{"compound": "K3Be2PaO6", "space_group": "P-3m1", "method": "r2SCAN", "O 2p electron count per atom (filled states)": 4.9, "centroid of the occupied O 2p PDOS (E_VBM = 0) [eV]": -1.88}
{"compound": "Y12Cu5Bi", "space_group": "Immm", "method": "r2SCAN", "Y 4d electron count per atom (filled states)": 2.1, "occupied Y 4d band center relative to the Fermi level [eV]": -1.45, "Cu 3d electron count per atom (filled states)": 9.7, "occupied Cu 3d band center relative to the Fermi level [eV]": -3.44, "Bi 6s electron count per atom (filled states)": 1.7, "occupied Bi 6s band center relative to the Fermi level [eV]": -11.45}
{"compound": "BaAg4Sn6", "space_group": "P-6m2", "method": "r2SCAN", "Ba 5p electron count per atom (filled states)": 6.0, "occupied Ba 5p band center relative to the Fermi level [eV]": -14.50, "Ag 4d electron count per atom (filled states)": 9.8, "occupied Ag 4d band center relative to the Fermi level [eV]": -5.41, "Sn 5s electron count per atom (filled states)": 1.7, "occupied Sn 5s band center relative to the Fermi level [eV]": -7.06}
{"compound": "Eu2Cu(SO4)2(TeO3)2", "space_group": "P-1", "method": "r2SCAN+U", "O 2p electron count per atom (filled states)": 4.9, "centroid of the occupied O 2p PDOS (E_VBM = 0) [eV]": -2.95}
{"compound": "Ti6CO3N2", "space_group": "C2/m", "method": "r2SCAN", "N 2p electron count per atom (filled states)": 4.1, "occupied N 2p band center relative to the Fermi level [eV]": -6.06}
{"compound": "CsRb2Ag2Cl7", "space_group": "I4/mmm", "method": "r2SCAN+rVV10", "Cs 5p electron count per atom (filled states)": 6.0, "occupied Cs 5p band center relative to the Fermi level [eV]": -6.74, "Rb 4p electron count per atom (filled states)": 6.0, "occupied Rb 4p band center relative to the Fermi level [eV]": -9.49, "Ag 4d electron count per atom (filled states)": 9.5, "occupied Ag 4d band center relative to the Fermi level [eV]": -3.56}
{"compound": "Y2Fe12As7", "space_group": "P-6", "method": "r2SCAN", "Y 4d electron count per atom (filled states)": 2.4, "occupied Y 4d band center relative to the Fermi level [eV]": -3.42, "Fe 3d electron count per atom (filled states)": 6.7, "occupied Fe 3d band center relative to the Fermi level [eV]": -3.07, "As 4s electron count per atom (filled states)": 1.6, "occupied As 4s band center relative to the Fermi level [eV]": -12.61}
{"compound": "Ce4UO8S2", "space_group": "R-3m", "method": "r2SCAN+rVV10", "U 5f electron count per atom (filled states)": 2.5, "occupied U 5f band center relative to the Fermi level [eV]": -2.82, "O 2p electron count per atom (filled states)": 4.6, "occupied O 2p band center relative to the Fermi level [eV]": -4.27, "S 3p electron count per atom (filled states)": 4.3, "occupied S 3p band center relative to the Fermi level [eV]": -1.80}
{"compound": "SrAuZnGe2", "space_group": "I-4m2", "method": "r2SCAN", "Ge 4p electron count per atom (filled states)": 3.6, "occupied Ge 4p band center relative to the Fermi level [eV]": -3.22}
{"compound": "C6H12N2O3", "space_group": "P-1", "method": "r2SCAN+rVV10", "C 2p electron count per atom (filled states)": 2.6, "centroid of the occupied C 2p PDOS (E_VBM = 0) [eV]": -4.86, "H 1s electron count per atom (filled states)": 0.6, "centroid of the occupied H 1s PDOS (E_VBM = 0) [eV]": -5.34, "O 2p electron count per atom (filled states)": 4.8, "centroid of the occupied O 2p PDOS (E_VBM = 0) [eV]": -3.03}
{"compound": "Ag2Ir3O8", "space_group": "C2/m", "method": "r2SCAN", "Ag 4d electron count per atom (filled states)": 9.7, "occupied Ag 4d band center relative to the Fermi level [eV]": -2.70, "Ir 5d electron count per atom (filled states)": 6.6, "occupied Ir 5d band center relative to the Fermi level [eV]": -3.72, "O 2p electron count per atom (filled states)": 4.8, "occupied O 2p band center relative to the Fermi level [eV]": -4.73}
{"compound": "Ba2RuZnN", "space_group": "P4/mmm", "method": "r2SCAN+rVV10", "Ba 5p electron count per atom (filled states)": 6.0, "occupied Ba 5p band center relative to the Fermi level [eV]": -13.44, "Ru 4d electron count per atom (filled states)": 7.2, "occupied Ru 4d band center relative to the Fermi level [eV]": -1.83, "Zn 3d electron count per atom (filled states)": 10, "occupied Zn 3d band center relative to the Fermi level [eV]": -7.48}